PBEsol on r²SCAN geometries gives substitutional indium on an tantalum site in a-Ni50Ta50 (site-averaged) (remark: not checked against measurements; a learned potential made the glass; only 2 sites gave a value; sites were chosen for an easy hop of the host's atom) a vacancy binding energy, E_b, with a neighbouring Ta vacancy (positive if attractive) of 0.57 eV and a vacancy exchange barrier with a neighboring Ta vacancy of 0.10 eV.
r2SCAN predicts that substitutional rhenium on an tantalum site in a-Ta4N (site-averaged) (remark: not checked against measurements; a learned potential made the glass; some hops differ from the host atom's; sites were chosen for an easy hop of the host's atom) has a vacancy binding energy, E_b, with a neighbouring Ta vacancy (positive if attractive) of -0.27 eV and an activation energy of the vacancy hop relative to that of Ta itself (difference in barriers minus vacancy binding) of 1.13 eV.
PBEsol on r²SCAN geometries predicts that substitutional antimony on an tantalum site in a-Ta50N32O18 (site-averaged) (remark: not checked against measurements; a learned potential made the glass; some hops differ from the host atom's; sites were chosen for an easy hop of the host's atom) has a vacancy binding energy, E_b, with a neighbouring Ta vacancy (positive if attractive) of 0.14 eV.
r2SCAN predicts that Sb on Ta's site in amorphous Ni50Ta50 (mean over sites) (remark: not checked against measurements; a learned potential made the glass; only 2 sites gave a value; sites were chosen for an easy hop of the host's atom) has a vacancy binding energy, E_b, with a neighbouring Ta vacancy (positive if attractive) of 0.62 eV and a vacancy exchange barrier with a neighboring Ta vacancy of 0.47 eV.
RPBE on r²SCAN geometries gives substitutional copper on an tantalum site in a-TaB2 (site-averaged) (remark: not checked against measurements; a learned potential made the glass; some hops differ from the host atom's; only 2 sites gave a value; sites were chosen for an easy hop of the host's atom) a vacancy binding energy, E_b, with a neighbouring Ta vacancy (positive if attractive) of -0.01 eV.